Calculated properties

According to transition-state theory with Eckart tunneling on r2SCAN-D4//ωB97X-D3(BJ), the gas-phase protolysis InCp + PH3 → In(PH2) + CpH (remark: the same calculation in ωB97M-V missed its lab check on rates) has a log10 of the rate constant in cm³ molecule⁻¹ s⁻¹ (100 °C, high-pressure limit) of -28.4, a log10 of the rate constant in cm³ molecule⁻¹ s⁻¹ (200 °C, high-pressure limit) of -25.1, a log10 of the rate constant in cm³ molecule⁻¹ s⁻¹ (300 °C, high-pressure limit) of -22.9 and a log10 of the rate constant in cm³ molecule⁻¹ s⁻¹ (400 °C, high-pressure limit) of -21.3.
According to transition-state theory with Eckart tunneling on ωB97M-V//ωB97X-D3(BJ) (ωB97X-V for some structures), the gas-phase reaction WCl5 + cyclo[OSiH2OSiH2OSiH2OSiH2] → W(OSiH2OSiH2OSiH2OSiH2Cl)Cl4 (second reactant: a molecular model of a siloxane ring of four Si; surface modeled: silica) (remark: not checked against measurements; strong spin-orbit coupling is left out) has a log10 of the rate constant in cm³ molecule⁻¹ s⁻¹ (100 °C, high-pressure limit) of -19.6, a log10 of the rate constant in cm³ molecule⁻¹ s⁻¹ (200 °C, high-pressure limit) of -18.8, a log10 of the rate constant in cm³ molecule⁻¹ s⁻¹ (300 °C, high-pressure limit) of -18.2 and a log10 of the rate constant in cm³ molecule⁻¹ s⁻¹ (400 °C, high-pressure limit) of -17.8.
According to transition-state theory with Eckart tunneling on r2SCAN-D4//ωB97X-D3(BJ), the gas-phase abstraction SiH(N(CH3)2)3 + H → SiH(N(CH2)(CH3))(N(CH3)2)2 + H2 has a log10 of the rate constant in cm³ molecule⁻¹ s⁻¹ (100 °C, high-pressure limit) of -8.8, a log10 of the rate constant in cm³ molecule⁻¹ s⁻¹ (200 °C, high-pressure limit) of -8.9, a log10 of the rate constant in cm³ molecule⁻¹ s⁻¹ (300 °C, high-pressure limit) of -9.0 and a log10 of the rate constant in cm³ molecule⁻¹ s⁻¹ (400 °C, high-pressure limit) of -9.1.
At the transition-state theory with Eckart tunneling on PW6B95-D3(BJ)//ωB97X-D3(BJ) level, the gas-phase reaction Si(CH3)2(N(CH3)2)2 + Si(OH)(CH3)(OSiH3)2 → Si(CH3)(OSiH3)2(OSi(CH3)2(N(CH3)2)) + HN(CH3)2 (second reactant: a molecular model of a silanol beside a methyl; surface modeled: a low-k organosilicate) (remark: not checked against measurements; part of the path wasn't followed, so the barrier may be higher) shows a log10 of the rate constant in cm³ molecule⁻¹ s⁻¹ (400 °C, high-pressure limit) of -20.5.
According to transition-state theory with Eckart tunneling on PBE0-D3(BJ)//ωB97X-D3(BJ), the gas-phase ligand exchange MoO2I2 + SiCl4 → MoO2ClI + SiCl3I (remark: not checked against measurements) has a log10 of the rate constant in cm³ molecule⁻¹ s⁻¹ (100 °C, high-pressure limit) of -32.2, a log10 of the rate constant in cm³ molecule⁻¹ s⁻¹ (200 °C, high-pressure limit) of -28.6, a log10 of the rate constant in cm³ molecule⁻¹ s⁻¹ (300 °C, high-pressure limit) of -26.2 and a log10 of the rate constant in cm³ molecule⁻¹ s⁻¹ (400 °C, high-pressure limit) of -24.5.
At the transition-state theory with Eckart tunneling on PW6B95-D3(BJ)//ωB97X-D3(BJ) level, the homogeneous gas reaction WO₂Cl₂ + GeH₄ → W(GeH₃O)(OH)Cl₂ (addition route) (remark: not checked against measurements; needs a change of spin, so may be far slower; may be far slower at low pressure; a path in another spin may be far faster; strong spin-orbit coupling is left out) shows a log10 of the rate constant in cm³ molecule⁻¹ s⁻¹ (100 °C, singlet path, high-pressure limit) of -42.0, a log10 of the rate constant in cm³ molecule⁻¹ s⁻¹ (200 °C, singlet path, high-pressure limit) of -36.0, a log10 of the rate constant in cm³ molecule⁻¹ s⁻¹ (300 °C, singlet path, high-pressure limit) of -32.0 and a log10 of the rate constant in cm³ molecule⁻¹ s⁻¹ (400 °C, singlet path, high-pressure limit) of -29.2.
At the transition-state theory with Eckart tunneling on ωB97M-V//ωB97X-D3(BJ) level, the gas-phase reaction MoCp2 + Si(OH)2(OSiH3)2 → MoH(OSi(OH)(OSiH3)2)Cp2 (second reactant: a molecular model of a geminal silanol; surface modeled: silica) (remark: not checked against measurements; needs a change of spin, so may be far slower; another path, which needs no crossing of spins, may set the rate) shows a log10 of the rate constant in cm³ molecule⁻¹ s⁻¹ (100 °C, singlet path, high-pressure limit) of -21.5, a log10 of the rate constant in cm³ molecule⁻¹ s⁻¹ (200 °C, singlet path, high-pressure limit) of -20.7, a log10 of the rate constant in cm³ molecule⁻¹ s⁻¹ (300 °C, singlet path, high-pressure limit) of -20.1 and a log10 of the rate constant in cm³ molecule⁻¹ s⁻¹ (400 °C, singlet path, high-pressure limit) of -19.7.
According to transition-state theory with Eckart tunneling on PBE0-D3(BJ)//ωB97X-D3(BJ), the gas-phase abstraction Ta(CH3O)5 + F → Ta(CH3O)4(HCHO) + HF (remark: not checked against measurements; in ωB97M-V at 300 °C it's limited by collisions, so only an upper bound; overstated, as the saddle lies below the reactants) has a log10 of the rate constant in cm³ molecule⁻¹ s⁻¹ (100 °C, high-pressure limit) of -9.3, a log10 of the rate constant in cm³ molecule⁻¹ s⁻¹ (200 °C, high-pressure limit) of -9.2, a log10 of the rate constant in cm³ molecule⁻¹ s⁻¹ (300 °C, high-pressure limit) of -9.2 and a log10 of the rate constant in cm³ molecule⁻¹ s⁻¹ (400 °C, high-pressure limit) of -9.2.
According to transition-state theory with Eckart tunneling on r2SCAN-D4//ωB97X-D3(BJ), the gas-phase protolysis MoO2(acac)2 + H2O2 → MoO2(acac)(OOH) + Hacac (Hacac: acetylacetone (enol), acac: acetylacetonate) (remark: the same calculation in ωB97M-V missed its lab check on rates) has a log10 of the rate constant in cm³ molecule⁻¹ s⁻¹ (100 °C, high-pressure limit) of -13.3, a log10 of the rate constant in cm³ molecule⁻¹ s⁻¹ (200 °C, high-pressure limit) of -13.6, a log10 of the rate constant in cm³ molecule⁻¹ s⁻¹ (300 °C, high-pressure limit) of -13.8 and a log10 of the rate constant in cm³ molecule⁻¹ s⁻¹ (400 °C, high-pressure limit) of -13.8.
At the transition-state theory with Eckart tunneling on PW6B95-D3(BJ)//ωB97X-D3(BJ) level, the gas-phase abstraction reaction of H atoms with RuH₂(PF₃)₄ to give RuH(PF₃)₄ and H₂ (remark: not checked against measurements) shows a log10 of the rate constant in cm³ molecule⁻¹ s⁻¹ (100 °C, high-pressure limit) of -10.6, a log10 of the rate constant in cm³ molecule⁻¹ s⁻¹ (200 °C, high-pressure limit) of -10.5, a log10 of the rate constant in cm³ molecule⁻¹ s⁻¹ (300 °C, high-pressure limit) of -10.4 and a log10 of the rate constant in cm³ molecule⁻¹ s⁻¹ (400 °C, high-pressure limit) of -10.3.
According to transition-state theory with Eckart tunneling on PW6B95-D3(BJ)//ωB97X-D3(BJ), the homogeneous gas-phase protolytic reaction between SiH₂IOCH₃ and CH₃OH producing SiH₂(OCH₃)₂ and HI (remark: the same calculation in ωB97M-V missed its lab check on rates) has a log10 of the rate constant in cm³ molecule⁻¹ s⁻¹ (100 °C, high-pressure limit) of -20.6, a log10 of the rate constant in cm³ molecule⁻¹ s⁻¹ (200 °C, high-pressure limit) of -19.4, a log10 of the rate constant in cm³ molecule⁻¹ s⁻¹ (300 °C, high-pressure limit) of -18.6 and a log10 of the rate constant in cm³ molecule⁻¹ s⁻¹ (400 °C, high-pressure limit) of -18.0.
At the transition-state theory with Eckart tunneling on CCSD(T)//ωB97X-D3(BJ) level, the gas-phase reaction H2O + SiCl(OSiH3)3 → HCl + Si(OH)(OSiH3)3 (second reactant: a molecular model of a chloride; surface modeled: silica) (remark: not checked against measurements) shows a log10 of the rate constant in cm³ molecule⁻¹ s⁻¹ (100 °C, high-pressure limit) of -26.2, a log10 of the rate constant in cm³ molecule⁻¹ s⁻¹ (200 °C, high-pressure limit) of -23.6, a log10 of the rate constant in cm³ molecule⁻¹ s⁻¹ (300 °C, high-pressure limit) of -21.9 and a log10 of the rate constant in cm³ molecule⁻¹ s⁻¹ (400 °C, high-pressure limit) of -20.7.
At the transition-state theory with Eckart tunneling on PBE0-D3(BJ)//ωB97X-D3(BJ) level, the gas-phase protolysis TaH2(CH3O)Cp2 + CH3OH → TaH(CH3O)2Cp2 + H2 (remark: the same calculation in ωB97M-V missed its lab check on rates; part of the path wasn't followed, so the barrier may be higher) shows a log10 of the rate constant in cm³ molecule⁻¹ s⁻¹ (100 °C, high-pressure limit) of -26.3, a log10 of the rate constant in cm³ molecule⁻¹ s⁻¹ (200 °C, high-pressure limit) of -23.8, a log10 of the rate constant in cm³ molecule⁻¹ s⁻¹ (300 °C, high-pressure limit) of -22.1 and a log10 of the rate constant in cm³ molecule⁻¹ s⁻¹ (400 °C, high-pressure limit) of -20.9.
According to transition-state theory with Eckart tunneling on PW6B95-D3(BJ)//ωB97X-D3(BJ), the homogeneous gas-phase protolytic reaction between Ga(C₂H₅)₂(OH) and H₂O producing Ga(C₂H₅)(OH)₂ and C₂H₆ (remark: the same calculation in ωB97M-V missed its lab check on rates) has a log10 of the rate constant in cm³ molecule⁻¹ s⁻¹ (100 °C, high-pressure limit) of -21.2, a log10 of the rate constant in cm³ molecule⁻¹ s⁻¹ (200 °C, high-pressure limit) of -19.7, a log10 of the rate constant in cm³ molecule⁻¹ s⁻¹ (300 °C, high-pressure limit) of -18.6 and a log10 of the rate constant in cm³ molecule⁻¹ s⁻¹ (400 °C, high-pressure limit) of -17.8.
According to transition-state theory with Eckart tunneling on ωB97M-V//ωB97X-D3(BJ), the gas-phase silylation SnCl2 + Si2Cl6 → Sn(SiCl3)Cl + SiCl4 (remark: not checked against measurements) has a log10 of the rate constant in cm³ molecule⁻¹ s⁻¹ (100 °C, high-pressure limit) of -33.0, a log10 of the rate constant in cm³ molecule⁻¹ s⁻¹ (200 °C, high-pressure limit) of -29.3, a log10 of the rate constant in cm³ molecule⁻¹ s⁻¹ (300 °C, high-pressure limit) of -26.9 and a log10 of the rate constant in cm³ molecule⁻¹ s⁻¹ (400 °C, high-pressure limit) of -25.1.
According to transition-state theory with Eckart tunneling on PW6B95-D3(BJ)//ωB97X-D3(BJ), the gas-phase ligand exchange WF6 + GeH4 → WHF5 + GeH3F (remark: not checked against measurements) has a log10 of the rate constant in cm³ molecule⁻¹ s⁻¹ (100 °C, high-pressure limit) of -31.4, a log10 of the rate constant in cm³ molecule⁻¹ s⁻¹ (200 °C, high-pressure limit) of -27.4, a log10 of the rate constant in cm³ molecule⁻¹ s⁻¹ (300 °C, high-pressure limit) of -24.8 and a log10 of the rate constant in cm³ molecule⁻¹ s⁻¹ (400 °C, high-pressure limit) of -23.0.
At the transition-state theory with Eckart tunneling on PBE0-D3(BJ)//ωB97X-D3(BJ) level, the homogeneous gas-phase protolytic reaction between Mo(CH₃O)F₅ and CH₃OH producing Mo(CH₃O)₂F₄ and HF (remark: the same calculation in ωB97M-V missed its lab check on rates) shows a log10 of the rate constant in cm³ molecule⁻¹ s⁻¹ (100 °C, high-pressure limit) of -21.6, a log10 of the rate constant in cm³ molecule⁻¹ s⁻¹ (200 °C, high-pressure limit) of -20.3, a log10 of the rate constant in cm³ molecule⁻¹ s⁻¹ (300 °C, high-pressure limit) of -19.4 and a log10 of the rate constant in cm³ molecule⁻¹ s⁻¹ (400 °C, high-pressure limit) of -18.8.
At the transition-state theory with Eckart tunneling on PBE0-D3(BJ)//ωB97X-D3(BJ) level, the bimolecular gas-phase abstraction step GeH₃ + AlCl₃ → GeH₃Cl + AlCl₂ shows a log10 of the rate constant in cm³ molecule⁻¹ s⁻¹ (100 °C, high-pressure limit) of -20.1, a log10 of the rate constant in cm³ molecule⁻¹ s⁻¹ (200 °C, high-pressure limit) of -18.5, a log10 of the rate constant in cm³ molecule⁻¹ s⁻¹ (300 °C, high-pressure limit) of -17.4 and a log10 of the rate constant in cm³ molecule⁻¹ s⁻¹ (400 °C, high-pressure limit) of -16.6.
According to transition-state theory with Eckart tunneling on PBE0-D3(BJ)//ωB97X-D3(BJ), the exchange reaction SnH₂(CH₃)₂(g) + SiH₄(g) → SnH₃(CH₃)(g) + SiH₃CH₃(g) (remark: not checked against measurements) has a log10 of the rate constant in cm³ molecule⁻¹ s⁻¹ (100 °C, high-pressure limit) of -48.7, a log10 of the rate constant in cm³ molecule⁻¹ s⁻¹ (200 °C, high-pressure limit) of -41.2, a log10 of the rate constant in cm³ molecule⁻¹ s⁻¹ (300 °C, high-pressure limit) of -36.2 and a log10 of the rate constant in cm³ molecule⁻¹ s⁻¹ (400 °C, high-pressure limit) of -32.7.
At the transition-state theory with Eckart tunneling on PBE0-D3(BJ)//ωB97X-D3(BJ) level, the gas-phase protolysis Ti(CH3)Cl3 + HCOOH → Ti(HCOO)Cl3 + CH4 (remark: the same calculation in ωB97M-V missed its lab check on rates) shows a log10 of the rate constant in cm³ molecule⁻¹ s⁻¹ (100 °C, high-pressure limit) of -17.9, a log10 of the rate constant in cm³ molecule⁻¹ s⁻¹ (200 °C, high-pressure limit) of -17.4, a log10 of the rate constant in cm³ molecule⁻¹ s⁻¹ (300 °C, high-pressure limit) of -17.0 and a log10 of the rate constant in cm³ molecule⁻¹ s⁻¹ (400 °C, high-pressure limit) of -16.7.
According to transition-state theory with Eckart tunneling on CCSD(T)//ωB97X-D3(BJ), the homogeneous gas-phase protolytic reaction between MoF₅ and CH₃OH producing Mo(CH₃O)F₄ and HF (remark: the same calculation in ωB97M-V missed its lab check on rates; overstated, as the saddle lies below the reactants; its basis overbinds saddles with such heavy atoms, so the barrier is probably too low) has a log10 of the rate constant in cm³ molecule⁻¹ s⁻¹ (100 °C, high-pressure limit) of -11.2, a log10 of the rate constant in cm³ molecule⁻¹ s⁻¹ (200 °C, high-pressure limit) of -11.9, a log10 of the rate constant in cm³ molecule⁻¹ s⁻¹ (300 °C, high-pressure limit) of -12.3 and a log10 of the rate constant in cm³ molecule⁻¹ s⁻¹ (400 °C, high-pressure limit) of -12.6.
At the transition-state theory with Eckart tunneling on PBE0-D3(BJ)//ωB97X-D3(BJ) level, the gas-phase silylation Sc(acac)3 + SiH4 → Sc(SiH3)(acac)2 + Hacac (Hacac: acetylacetone (enol), acac: acetylacetonate) (remark: not checked against measurements) shows a log10 of the rate constant in cm³ molecule⁻¹ s⁻¹ (100 °C, high-pressure limit) of -41.9, a log10 of the rate constant in cm³ molecule⁻¹ s⁻¹ (200 °C, high-pressure limit) of -35.9, a log10 of the rate constant in cm³ molecule⁻¹ s⁻¹ (300 °C, high-pressure limit) of -32.0 and a log10 of the rate constant in cm³ molecule⁻¹ s⁻¹ (400 °C, high-pressure limit) of -29.2.
According to transition-state theory with Eckart tunneling on PBE0-D3(BJ)//ωB97X-D3(BJ), the gas-phase addition RuOF4 + HBr → Ru(OH)BrF4 (remark: not checked against measurements; spin-contaminated; part of the path wasn't followed, so the barrier may be higher; needs a change of spin, so may be far slower; another path, which needs no crossing of spins, may set the rate; a far lower saddle may exist; may be far slower at low pressure) has a log10 of the rate constant in cm³ molecule⁻¹ s⁻¹ (100 °C, triplet path, high-pressure limit) of -25.2, a log10 of the rate constant in cm³ molecule⁻¹ s⁻¹ (200 °C, triplet path, high-pressure limit) of -22.5, a log10 of the rate constant in cm³ molecule⁻¹ s⁻¹ (300 °C, triplet path, high-pressure limit) of -20.6 and a log10 of the rate constant in cm³ molecule⁻¹ s⁻¹ (400 °C, triplet path, high-pressure limit) of -19.2.
At the transition-state theory with Eckart tunneling on CCSD(T)//ωB97X-D3(BJ) level, the exchange reaction WO₂(CH₃)Cl(g) + Al(CH₃)₃(g) → WO₂(CH₃)₂(g) + Al(CH₃)₂Cl(g) (remark: not checked against measurements; overstated, as the saddle lies below the reactants; the pair may be trapped as a complex; its basis overbinds saddles with such heavy atoms, so the barrier is probably too low) shows a log10 of the rate constant in cm³ molecule⁻¹ s⁻¹ (100 °C, high-pressure limit) of -9.8, a log10 of the rate constant in cm³ molecule⁻¹ s⁻¹ (200 °C, high-pressure limit) of -10.9, a log10 of the rate constant in cm³ molecule⁻¹ s⁻¹ (300 °C, high-pressure limit) of -11.8 and a log10 of the rate constant in cm³ molecule⁻¹ s⁻¹ (400 °C, high-pressure limit) of -12.3.